DFT results

the asymmetric 35.4° grain boundary (1 -4 1)/(-11 -4 5) (Σ27) in CsCl-type IrAl by RPBE (remark: not checked against measurements) => grain boundary energy 1.38 J/m²
Sigma-3 (111)[1-10] symmetric tilt grain boundary in face-centred cubic Au by r2SCAN (remark: this method missed its lab check; sensitive to the k-points) => grain boundary energy 0.016 J/m², excess volume per area 0.02 Å
CsCl-type RuAl with a Σ3 (22-1)/(001)[1-10] asymmetric tilt grain boundary by RPBE (remark: not checked against measurements) => grain boundary energy 1.156 J/m²
m-HfO2 (120) twin boundary by r2SCAN (remark: not checked against measurements; a lower structure may exist) => grain boundary energy 1.531 J/m², excess volume per area 0.02 Å
(11-24)[1-100] symmetric tilt grain boundary in hcp Os by PBEsol (remark: the same calculation in r2SCAN missed its lab check) => grain boundary energy 2.555 J/m²
asymmetric 35.4° grain boundary (1 -4 1)/(-11 -4 5) (Σ27) in fluorite AuAl2 by r2SCAN (remark: not checked against measurements) => grain boundary energy 1.07 J/m²
asymmetric 60° grain boundary (0 -1 3)/(3 -2 3) in D023 Al3Zr by PBEsol (remark: not checked against measurements) => grain boundary energy 1.11 J/m²
Σ79 (11 1 6)[11-2] symmetric tilt grain boundary in bcc Ta by PBEsol (remark: the same calculation in r2SCAN missed its lab check) => grain boundary energy 1.616 J/m²
the Σ77 (645)[11-2] symmetric tilt grain boundary in bcc Mo by RPBE (remark: the same calculation in r2SCAN missed its lab check) => grain boundary energy 1.854 J/m²
asymmetric 50.1° grain boundary (2 -3 0)/(-2 8 -7) (Σ39) in fcc Ir by r2SCAN (remark: not checked against measurements) => grain boundary energy 1.88 J/m²
Σ3 [1-10] (55-7)/(-1-13) ATGB in rocksalt MgO by PBEsol (remark: not checked against measurements) => grain boundary energy 2.345 J/m²
(411) twin in C11b-type MoSi2 by r2SCAN (remark: not checked against measurements) => grain boundary energy 1.96 J/m², excess volume per area 0.23 Å
Σ21 (111) twist grain boundary in fluorite NiSi2 by r2SCAN (remark: not checked against measurements) => grain boundary energy 0.736 J/m², excess volume per area 0.35 Å
Σ39 (752)[-111] symmetric tilt grain boundary in bcc Nb by r2SCAN (remark: this method missed its lab check) => grain boundary energy 1.095 J/m², excess volume per area 0.11 Å
the Σ19 (532)[-111] symmetric tilt grain boundary in bcc Fe by RPBE (remark: the same calculation in r2SCAN missed its lab check; may depend on the cell's size) => grain boundary energy 1.240 J/m²
Σ3 [1-10] (110)/(114) ATGB in rocksalt TiN by PBEsol (remark: not checked against measurements) => grain boundary energy 1.937 J/m²